DFT results

Pd2Si (dipalladium silicide) [Immm] by HISS → calculated band gap 0.00 eV [measured: Pd2Si (P-62m): band gap 0 eV (a metal, no gap)]